First-principles data

HfSn2SiO8 (C2/m, #12) by PBEsol (remark: doubtful) -> average lattice thermal conductivity at 300 K 7.530 W m-1 K-1, mean phonon thermal conductivity κph at 300 K, excluding phonon-isotope scattering 7.598 W m-1 K-1
Mg3ZnO4 (Imm2) by PBEsol (remark: doubtful: two programs disagree under PBEsol) -> average lattice thermal conductivity at 300 K 23.87 W m-1 K-1, mean phonon thermal conductivity κph at 300 K, excluding phonon-isotope scattering 24.63 W m-1 K-1
In2Ga3AsBi4 (R3m, #160) by r2SCAN (remark: doubtful: the k-mesh, or the interpolation on it, may be too coarse; metallic, and in good metals electrons carry most of the heat; the lattice part leaves out scattering by electrons, so may be too high) -> average lattice thermal conductivity at 300 K 4.780 W m-1 K-1, 300 K lattice thermal conductivity (LTC) transverse to the c axis 5.584 W m-1 K-1, κL along the c axis at 300 K 3.174 W m-1 K-1, mean phonon thermal conductivity κph at 300 K, excluding phonon-isotope scattering 4.797 W m-1 K-1
ZnCsP (P63/mmc, #194) by r2SCAN (remark: doubtful: two programs disagree under PBEsol) -> average lattice thermal conductivity at 300 K 4.082 W m-1 K-1, 300 K lattice thermal conductivity (LTC) transverse to the c axis 5.211 W m-1 K-1, κL along the c axis at 300 K 1.822 W m-1 K-1, mean phonon thermal conductivity κph at 300 K, excluding phonon-isotope scattering 4.221 W m-1 K-1
BeTe (F-43m, #216) by PET-OMAD-S+D3(BJ) (machine-learned potential) -> average lattice thermal conductivity at 300 K 100.9 W m-1 K-1, mean phonon thermal conductivity κph at 300 K, excluding phonon-isotope scattering 184.2 W m-1 K-1
La2O2Te (I4/mmm, #139), +2.25% uniaxial strain along [110] by PET-OMat-S (machine-learned potential) -> average lattice thermal conductivity at 300 K 5.480 W m-1 K-1, 300 K lattice thermal conductivity (LTC) transverse to the c axis 7.002 W m-1 K-1, κL along the c axis at 300 K 2.437 W m-1 K-1, mean phonon thermal conductivity κph at 300 K, excluding phonon-isotope scattering 5.607 W m-1 K-1
ordered Al0.25In0.75Sb (P-43m, #215) by PET-MAD-S 1.6+D3(BJ) (machine-learned potential) -> average lattice thermal conductivity at 300 K 11.53 W m-1 K-1, mean phonon thermal conductivity κph at 300 K, excluding phonon-isotope scattering 11.59 W m-1 K-1
rock-salt NaBr (Fm-3m) by r2SCAN -> average lattice thermal conductivity at 300 K 3.281 W m-1 K-1, mean phonon thermal conductivity κph at 300 K, excluding phonon-isotope scattering 3.303 W m-1 K-1; vs experiment: thermal conductivity = 2.5 W/(m K) (polycrystal, 273 K, pressed at 8000 atm)
CdO (F-43m), at 6 GPa by PBEsol -> average lattice thermal conductivity at 300 K 4.694 W m-1 K-1, mean phonon thermal conductivity κph at 300 K, excluding phonon-isotope scattering 4.772 W m-1 K-1
ordered AgAl0.5Ga0.5O2 (P-6m2, #187), 2 + 2 superlattice by r2SCAN -> average lattice thermal conductivity at 300 K 26.90 W m-1 K-1, 300 K lattice thermal conductivity (LTC) transverse to the c axis 28.65 W m-1 K-1, κL along the c axis at 300 K 23.39 W m-1 K-1, mean phonon thermal conductivity κph at 300 K, excluding phonon-isotope scattering 27.30 W m-1 K-1
Cu2ZnPbS4 (I-4) by PET-OMAD-S (machine-learned potential) (remark: metallic, and in good metals electrons carry most of the heat; the lattice part leaves out scattering by electrons, so may be too high) -> average lattice thermal conductivity at 300 K 5.747 W m-1 K-1, 300 K lattice thermal conductivity (LTC) transverse to the c axis 6.013 W m-1 K-1, κL along the c axis at 300 K 5.216 W m-1 K-1, mean phonon thermal conductivity κph at 300 K, excluding phonon-isotope scattering 5.793 W m-1 K-1
chalcopyrite AgInSe2 (I-42d) by PET-OMAD-S (machine-learned potential) -> average lattice thermal conductivity at 300 K 1.161 W m-1 K-1, 300 K lattice thermal conductivity (LTC) transverse to the c axis 1.189 W m-1 K-1, κL along the c axis at 300 K 1.106 W m-1 K-1, mean phonon thermal conductivity κph at 300 K, excluding phonon-isotope scattering 1.164 W m-1 K-1; vs experiment: thermal conductivity = 3 W/(m K) (298 K), thermal conductivity = 3 W/(m K) (chalcopyrite, 300 K)
LaAsO4 (I41/amd) by r2SCAN -> average lattice thermal conductivity at 300 K 9.305 W m-1 K-1, 300 K lattice thermal conductivity (LTC) transverse to the c axis 8.125 W m-1 K-1, κL along the c axis at 300 K 11.66 W m-1 K-1, mean phonon thermal conductivity κph at 300 K, excluding phonon-isotope scattering 9.314 W m-1 K-1
MgNaSb (P4/nmm, #129) by PBEsol -> average lattice thermal conductivity at 300 K 2.377 W m-1 K-1, 300 K lattice thermal conductivity (LTC) transverse to the c axis 2.777 W m-1 K-1, κL along the c axis at 300 K 1.577 W m-1 K-1, mean phonon thermal conductivity κph at 300 K, excluding phonon-isotope scattering 2.441 W m-1 K-1
Mg5ZnO6 (P31m) by PET-OMAD-S (machine-learned potential) -> average lattice thermal conductivity at 300 K 28.09 W m-1 K-1, 300 K lattice thermal conductivity (LTC) transverse to the c axis 25.24 W m-1 K-1, κL along the c axis at 300 K 33.78 W m-1 K-1, mean phonon thermal conductivity κph at 300 K, excluding phonon-isotope scattering 29.91 W m-1 K-1
Al2AuAgO4 (P-6m2, #187), +3% uniaxial strain along [0001] by PET-OMat-S (machine-learned potential) -> average lattice thermal conductivity at 300 K 23.34 W m-1 K-1, 300 K lattice thermal conductivity (LTC) transverse to the c axis 28.09 W m-1 K-1, κL along the c axis at 300 K 13.83 W m-1 K-1, mean phonon thermal conductivity κph at 300 K, excluding phonon-isotope scattering 23.48 W m-1 K-1